Calculated properties

Formula & Space group & System & Functional & Result \\
\hline
triclinic Na2O9Si4 & P1, #1 & - & DFT-r2SCAN & net spin moment 0.00 μB per atom \\
LaB3O6 & P21/c & - & DFT-HSE06 & computed band-gap energy 6.93 eV \\
tetragonal CuTe2Zn(103) surface & I-42d, #122 & - & DFT-PBE & E_surf 0.31 J/m2 \\
BaTh2Au2 & I4/mmm & (110) surface & DFT-r2SCAN & E_surf 0.89 J/m2 \\
orthorhombic CoSi3Th2(112) surface & Imm2, #44 & no spin & r²SCAN+rVV10 & E_surf 1.55 J/m2 \\
AlB2-type Al2Th & - & H_i & DFT-r2SCAN & H binding energy (one added atom) 0.10 eV; relaxation volume of one H interstitial -0.9 Å³; total magnetic moment of the cell with one extra H atom relative to the pristine cell 0.00 μ_B \\
triclinic Cd2Cl6Hg & P-1, #2 & - & r²SCAN+D4 & theoretical density 4.59 g/cm^3; energy above the convex hull of competing phases 11 meV atom⁻¹ \\
Al-doped 4H-SiC (N_Al = 10^18.3 cm⁻³, T_growth = 1800 °C, anion share = 0.8) & - & - & VASP (PBEsol with hybrid band edges) & base-10 logarithm of the hole concentration per cm³ 16.09; acceptor binding energy 0.354 eV; log₁₀ of the charge carried by compensating defects in e per cm³ 14.22; dopant supersaturation -1.07 eV \\
tetragonal Cu2LaSi2(103) surface & I4/mmm, #139 & - & DFT-r2SCAN & E_surf 1.24 J/m2 \\
monoclinic Ba2O6PbU & P2_1/c, #14 & - & DFT-r2SCAN & net spin moment 0.00 μB per atom \\
γ-Ge3N4(100) surface & Fd-3m, #227 & - & r²SCAN+rVV10 & E_surf 2.20 J/m2 \\
orthorhombic ISY & Pmmn, #59 & - & HSE06+D3 & average volume per atom 32.1 Å³ per atom \\
TlCu3Se2 & C2/m & - & DFT-HSE06 & computed min. direct gap 1.15 eV; theoretical density 7.54 g/cm^3 \\
BN: monolayer hexagonal BN with 2 B and 2 O added, and 1 N removed, structure 5ade3f & - & - & DFT-r2SCAN & energy change from the start -0.33 eV \\
tetragonal As2BaV2 & I4/mmm, #139 & - & DFT-r2SCAN & average volume per atom 22.2 Å³ per atom \\
trigonal ordered BiBr1.5Cl1.5 & P3, #143 & - & HSE06+D3 & heat of formation -0.92 eV/atom \\
tetragonal HLiPd(110) surface & P4/mmm, #123 & - & DFT-r2SCAN & WF 3.96 eV \\
Si: silicon with 1 B and 2 Sb added, and 2 Si removed, structure ad8c64 & - & - & our DFT code (PBEsol) & energy change from the start 0.40 eV \\
ATO-type SiO2 at 360 K and 6 bar & - & - & PBE-D3(BJ) & excess energy over the quartz structure 8.5 kJ/mol per T \\
monoclinic Ac2O6S & C2/c, #15 & - & DFT-HSE06 & computed min. direct gap 6.54 eV \\
solid solution of 25% Ge in Si grown at 900 °C and containing 10^19.3 Ga dopant atoms per cm³ & - & - & VASP (PBEsol) & base-10 logarithm of the hole concentration per cm³ 19.30; solid solubility as log10(atoms/cm³) 20.33; dopant supersaturation -0.318 eV \\
orthorhombic F2TeTh & Pmma, #51 & - & r²SCAN+D4 & computed min. direct gap 0.91 eV \\
monoclinic Cs2Se3Si & C2/m, #12 & - & DFT-HSE06 & computed band-gap energy 3.16 eV \\
triclinic PtSi51(110) surface & P1, #1 & - & DFT-r2SCAN & E_surf 1.55 J/m2 \\